With DFT-PBEsol, we obtain for Y2Rh3Ge (R-3m) (r2SCAN structure) a mean Fermi velocity v_F of 4.98 ×10⁵ m/s.

With LAK, we obtain for Ca2Zn3Sn6 (Cmcm) (r2SCAN structure, axes c < a < b) a mean Fermi velocity v_F of 7.05 ×10⁵ m/s.

With DFT-r2SCAN, we obtain for hexagonal LuPdAl (P6̄2m, hexagonal) (cell and coordinates from the r²SCAN meta-GGA) a mean Fermi velocity v_F of 5.68 ×10⁵ m/s.

With DFT-HSE06, we obtain for rocksalt scandium monobismuthide (cell and coordinates from the r²SCAN meta-GGA) (remark: without dispersion, so weakly bound layers or chains may lie too far apart) a mean Fermi velocity v_F of 7.59 ×10⁵ m/s.

With DFT-HSE06, we obtain for orthorhombic TaIr (Pmma, orthorhombic) (r2SCAN-optimized geometry with lattice parameters b < c < a) a mean Fermi velocity v_F of 6.06 ×10⁵ m/s.

Calculations on tetragonal MgPt₅As (P4/mmm, tetragonal) (cell and coordinates from the r²SCAN meta-GGA) with LAK yield a mean Fermi velocity v_F of 6.49 ×10⁵ m/s.

With LAK, we obtain for C14 HfAl2 (P63/mmc) (r2SCAN structure) a mean Fermi velocity v_F of 4.37 ×10⁵ m/s.

With LAK, we obtain for hexagonal LuNiP (P6₃/mmc, hexagonal) (cell and coordinates from the r²SCAN meta-GGA) a mean Fermi velocity v_F of 5.25 ×10⁵ m/s.

Calculations on A15 Mo₃Os (Pm3̄n, cubic) (cell and coordinates from the r²SCAN meta-GGA) with DFT-PBEsol yield a mean Fermi velocity v_F of 4.23 ×10⁵ m/s.

With DFT-HSE06, we obtain for orthorhombic La₃B₂N₄ (Immm, orthorhombic) (crystal structure from r²SCAN, cell edges a, b, c in order of increasing length) a mean Fermi velocity v_F of 6.76 ×10⁵ m/s.

Calculations on orthorhombic YCd₃ (Cmcm, orthorhombic) (r2SCAN-optimized geometry with lattice parameters c < a < b) with DFT-r2SCAN yield a mean Fermi velocity v_F of 6.98 ×10⁵ m/s.

Calculations on BaPt2Cd4 (P42/mnm) (r2SCAN structure) with DFT-HSE06 yield a mean Fermi velocity v_F of 9.36 ×10⁵ m/s.

With DFT-HSE06, we obtain for Mg2Ga5 (I4/mmm) (r2SCAN structure) a mean Fermi velocity v_F of 10.5 ×10⁵ m/s.

With r2SCAN+SOC, we obtain for orthorhombic Cs₅Cd₂Tl₁₁ (Amm2, orthorhombic) (r2SCAN-optimized geometry with lattice parameters a < c < b) a mean Fermi velocity v_F of 4.25 ×10⁵ m/s.

With DFT-HSE06, we obtain for tetragonal CoBe₁₂ (I4/mmm, tetragonal) (cell and coordinates from the r²SCAN meta-GGA) a mean Fermi velocity v_F of 6.83 ×10⁵ m/s.

With r2SCAN+SOC, we obtain for tetragonal Pd₅TlSe (P4/mmm, tetragonal) (cell and coordinates from the r²SCAN meta-GGA) a mean Fermi velocity v_F of 4.54 ×10⁵ m/s.

Calculations on h-ScRuSi (cell and coordinates from the r²SCAN meta-GGA) with DFT-r2SCAN yield a mean Fermi velocity v_F of 4.46 ×10⁵ m/s.

Calculations on LaMg2Pd (Cmcm) (r2SCAN structure, axes a < c < b) with LAK yield a mean Fermi velocity v_F of 4.64 ×10⁵ m/s.

Calculations on Zr2SbP (P63/mmc) (r2SCAN structure) with DFT-r2SCAN yield a mean Fermi velocity v_F of 4.88 ×10⁵ m/s.

With DFT-r2SCAN, we obtain for orthorhombic Al₆Re (Cmcm, orthorhombic) (r²SCAN geometry, b < a < c setting) a mean Fermi velocity v_F of 6.06 ×10⁵ m/s.

With LAK, we obtain for orthorhombic Rh₂Sb (Pnma, orthorhombic) (r²SCAN geometry, b < a < c setting) a mean Fermi velocity v_F of 2.70 ×10⁵ m/s.

Calculations on orthorhombic TaNi₂TeSe (Pnma, orthorhombic) (r²SCAN geometry, b < a < c setting) with DFT-HSE06 (remark: without dispersion, so weakly bound layers or chains may lie too far apart) yield a mean Fermi velocity v_F of 5.17 ×10⁵ m/s.

Calculations on ZrPdSi (Pnma) (r2SCAN structure, axes b < a < c) with DFT-r2SCAN yield a mean Fermi velocity v_F of 3.47 ×10⁵ m/s.

Calculations on TaBe2 (Fd-3m) (r2SCAN structure) with LAK yield a mean Fermi velocity v_F of 4.35 ×10⁵ m/s.